| Compound | Symmetry | Functional | Mean density of states in a window of roughly ±0.4 eV centred on EF [states/eV per atom] | Maximum zone-centre phonon frequency ω_max of the modelled cell [cm⁻¹] | Alloy formation enthalpy from the I4/mmm parent compounds W2IrCu and Mo2IrCu [meV/atom] |
|---|---|---|---|---|---|
| orthorhombic MoWIrCu | F222, no. 22 | HSE06 | 0.658 | 238.7 | -8.934 |